Calculated properties

At the HSE06 on r2SCAN+rVV10 geometries level, Hf-alloyed SrTiO₃ perovskite with 7 Hf on the Ti sublattice per 8 formula units (single SQS, zero stress, space group P1̄) (remark: not checked against measurements) shows a theoretical band gap of 4.8 eV.

According to scalar-relativistic Hartree-Fock, an isolated pair of neutral Al and Ti atoms (lowest electronic state found, spin-unrestricted) (remark: unlike r2SCAN's) has a number of unpaired electrons (nα − nβ) at r = 0.8 Å of 5, a number of unpaired electrons (nα − nβ) at r = 1.1 Å of 5 and a number of unpaired electrons (nα − nβ) at r = 1.6 Å of 5.

At the HSE06 on r2SCAN geometries level, Zn on Al's site at the prismatic stacking fault on (11-20) in AlN [P63mc] (with a shift of 1/2[1-101], charge -1) (remark: not checked against measurements) shows a segregation energy at the site closest to the fault plane (negative = bound) of -0.255 eV.

According to HISS, a Si dangling bond (backed by two O and one Si) with added F near the interface of SiO2 on Si(111) (1.4 Å into the a-SiO₂ from interface 1) (remark: one site in one model; the site was built around H, so may be tight; a lower structure may be missing; not checked against measurements) has a passivation energy E_pass vs. molecular F₂ (EF = Ev + Eg/2 of Si, exothermic if negative) of -6.00 eV and an energy of the passivation reaction consuming HF and liberating 1/2 H₂, for a Fermi level in the middle of the Si gap (negative values exothermic) of -2.96 eV.

At the r2SCAN+rVV10 level, Y+Nb co-substituted ZrO₂ with the tetragonal P42/nmc structure (cation-site fractions: 3.12% Y, 3.12% Nb) (zero external stress, random alloy modelled by one Zr₃₀YNbO₆₄ SQS) shows a mass density ρ of 6.073 g/cm^3 and an effective polar phonon frequency ω_eff of 211 cm^-1.

According to r2SCAN+rVV10, the reaction PH3(g) → PH2* + H* (dissociative adsorption; PH2 goes to the Ge atom and H to the Sn atom) at neighbouring atoms of two dimers in one row (bare Ge and bare Sn) on clean Ge(001)-(2×1) (surface cell area 2.56 nm²) (remark: this method missed its lab check on barriers) has an activation energy with respect to the adsorbed reactant of 0.82 eV, a transition state energy with respect to the isolated reactants of -0.20 eV and a reverse activation barrier Ea(rev) of 0.74 eV.

At the harmonic transition-state theory on r2SCAN+rVV10//rev-vdW-DF2 level, CH₃CH₂OH* → CH₃CH₂O* + H* on Mo(110) precovered with 5.3 Br/nm² (1.12 nm² surface supercell) (remark: the same calculation in rev-vdW-DF2 missed its lab check on clean surfaces' barriers; the layer rearranges into a higher form than its reference, and a lower one may exist) shows a log10(kf/s⁻¹) at 200 °C of 8.4, a log10(kf/s⁻¹) at 300 °C of 9.1, a log10(kf/s⁻¹) at 400 °C of 9.6 and a log10 of the reverse rate coefficient in s⁻¹ per surface site at 300 °C, for unit coverages of the reacting species of -2.6.

At the rev-vdW-DF2//r2SCAN+rVV10 level, an inhibitor layer of benzoic acid (bound by PhCOOH → C7H5O2* + ½ H2) on bare Cu(111) (1.48 nm² cell) (remark: r2SCAN+rVV10 missed its lab check on layers' densities and losses) shows a full-layer coverage, until sites run out or further molecules gain over 0.6 eV less than the first of 5.4 molecules per nm².

According to RPBE//r2SCAN+rVV10, the reaction Cl* + H* → HCl(g) (recombinative desorption) at the two atoms of one dimer (Si-Cl and Si-H) on otherwise clean Si(001)-2×1 with one Ge atom occupying the closest equivalent top site that is not bonded to the site (surface cell area 2.36 nm²) (remark: not checked against measurements) has a ΔE to the non-interacting products (reaction energy) of 2.29 eV.

At the r²SCAN level, a pair made of a vacancy on the oxygen sublattice and a substitutional lithium impurity at the zinc site in ZnGaInO₄ [#10] (q = -1 defect on the O lattice site having 1 Zn at d = 1.98 Å and 3 In at d = 2.15–2.17 Å, Ga/Zn row-ordered cell) (remark: the vacancy's electrons may be shared out unevenly) shows a q_Bader(O) for one atom 2.2 Å from the defect center of -1.34 e, a mean Bader charge on 2 O atoms at 2.3 Å from the defect centre of -1.34 e, a q_Bader(In) for one atom 2.7 Å from the defect center of 1.47 e, a mean Bader charge on 2 In atoms at 2.8 Å from the defect centre of 1.58 e, a q_Bader(O) for one atom 3.2 Å from the defect center of -1.32 e and a mean Bader charge on 2 Zn atoms at 3.4 Å from the defect centre of 1.32 e.

According to transition-state theory on rev-vdW-DF2//r2SCAN+rVV10, butanal adsorbed on clean Ru(0001) (cell footprint 1.01 nm², gas pressure set to 10 Pa) (remark: this method missed its lab check on desorption) has a base-10 logarithm of the equilibrium fractional coverage of the intact adsorbate at 250 °C, without reactions of -0.9.

At the ωB97M-V//ωB97X-D3(BJ) level, gaseous TaH4⁺ (cation of: tantalum tetrahydride) shows a ground state multiplicity M of 1.